Task: estimate the DFT-LDA result for ordered Sn$_{0.5}$Ge$_{0.5}$Sb$_{2}$S$_{4}$ (R$\bar{3}$m).
Answer: electron effective mass 0.22 m_0

Task: estimate the PBE+U result for Cu6SnMoS8 (Pm) (remark: doubtful: the gap is so narrow that the bands may be inverted).
Answer: electron effective mass 1.28 m_0